[HSE06] L12 CoPt3, nickel dopant on a platinum site, substituted fraction x = 1/24: substitution energy = -0.2 eV
[PBEsol] RbLaS2(11-20) (R-3m), thickness t = 6.4 Å: electron affinity χ = 2.1 eV
[PET-MAD-S 1.6 (machine-learned potential)] Mg3Zn5CdSe9 (P31m): vt (polycrystal) = 2.243 km s⁻¹, Debye temperature from elastic constants = 257.1 K
[vdW-DF-C09] Hf3Pd4Si4 (Immm): electronic density of states near the Fermi level (within about 0.4 eV) = 0.334 states/eV per atom
[r2SCAN] Au7CuSn8 (P-3m1), neutral gold vacancy defect (site 2 of 4), 48 atoms per supercell: electronic density of states near the Fermi level (within about 0.4 eV) = 0.344 states/eV per atom
[r2SCAN+D3(BJ)] Pt2Se3 (C2/m), neutral Pt vacancy (next to 6 Se), 30-atom cell, Se-rich: formation energy E_f = 2.5 eV
[r2SCAN+rVV10] SrCF (C2/m), (010) surface, 10.2 Å film: calculated smallest valence-to-conduction band gap at the same k-point = 3.643 eV
[HISS+SOC] MgTeMoO6 (P2_12_12), two-dimensional (2D) nanosheet, N = 2 layers: calculated bandgap energy = 4.7 eV
[optB86b-vdW] SrMn2Si2 (Fmmm) (remark: doubtful: the result may owe much to the strain of another method's geometry): magnetic moment per atom = 1.2 μB per atom
[r2SCAN] CdHg2Se2Te (Cmc21), (110) surface, 19.8 Å film: average distance from each atom to its closest neighbor = 2.674 Å, height difference between the highest and lowest nuclei in the film = 18.33 Å, minimum distance between any two atoms = 2.591 Å
[AM05] ordered In0.5Al0.5P0.25Sb0.75 (P1): calculated widest band gap in the vicinity of the Fermi level = 0.221 eV, calculated energy separation between the highest filled and lowest empty states = 0.221 eV
[PBEsol] FeIr3Zn2(010) (Cmmm), thickness t = 6.3 Å: work function = 5.2 eV
[r2SCAN] BaSrNiH4 (Cmcm): mixing enthalpy with respect to I4/mmm Sr2NiH4 and I4/mmm Ba2NiH4 = 7.718 meV atom⁻¹
[r2SCAN] ilmenite-type LiNbO3, tellurium dopant on a niobium site, substituted fraction x = 1/8: a-axis lattice constant = 5.230 Å, c = 14.22 Å, avg. dopant–NN distance (6 neighbors) = 2.040 Å, volume change per atom = 0.756 %
[HSEsol] Nb3WMo8(001) (Immm), thickness t = 9.5 Å: work function = 4.1 eV
[r2SCAN] Zr5TiN6 (P-3m1), neutral nitrogen vacancy defect (site 2 of 3), vs. pure elements, 36 atoms/cell: formation energy E_f = 3.2 eV